Calculated properties

Compound; Symmetry; System; Method; Result
Ca2Al3; R-3m, rhombohedral; spin-orbit: if heavy; r²SCAN; "logarithmic average phonon frequency ω_log in r2SCAN, including any spin-orbit correction 22.7 meV; product λ⟨ω²⟩ of EPC constant and mean square phonon frequency in r2SCAN, with any SOC correction 179 meV²"
NiRu3Al4; Im-3m, cubic; spin-orbit: if heavy; r²SCAN; "logarithmic average phonon frequency ω_log in r2SCAN, including any spin-orbit correction 22.7 meV; λ × mean-squared phonon energy 107 meV²"
Ca3Al2GeAs; Imm2, orthorhombic; spin-orbit: if heavy; r²SCAN; "logarithmic average phonon frequency ω_log in r2SCAN, including any spin-orbit correction 12.9 meV; clean-limit London penetration depth (r2SCAN, with any spin-orbit correction) 103 nm; ξ_clean (r²SCAN, incl. spin-orbit coupling correction, if any) 42 nm; relative spread of the superconducting gap over the Fermi surface (r2SCAN, with any SOC correction) 97 %; product λ⟨ω²⟩ of EPC constant and mean square phonon frequency in r2SCAN, with any SOC correction 213 meV²; clean-limit depairing current density 22.7 MA/cm²"
Ti4BN2; Cmcm, orthorhombic; spin-orbit: if heavy; r²SCAN; "logarithmic average phonon frequency ω_log in r2SCAN, including any spin-orbit correction 31.2 meV; clean-limit London penetration depth (r2SCAN, with any spin-orbit correction) 83 nm; ξ_clean (r²SCAN, incl. spin-orbit coupling correction, if any) 413 nm; relative spread of the superconducting gap over the Fermi surface (r2SCAN, with any SOC correction) 116 %; product λ⟨ω²⟩ of EPC constant and mean square phonon frequency in r2SCAN, with any SOC correction 693 meV²; clean-limit depairing current density 3.54 MA/cm²"